Computed values

| crystal | symmetry | system | method | heat of solution of As on N's site [eV] | heat of solution of As on N's site at saturation [eV] | change of volume by one atom of As on N's site [Å³] |
|---|---|---|---|---|---|---|
| HfTi3N4 | Cmmm | dilute As impurity | r²SCAN | 2.33 | 3.71 | 14.7 |
| Hf4N5 | I4/m | dilute As impurity | r²SCAN | 2.01 | 2.09 | 13.4 |
| Zr2TiN3 | Immm | dilute As impurity | r²SCAN | 1.96 | 3.64 | 15.7 |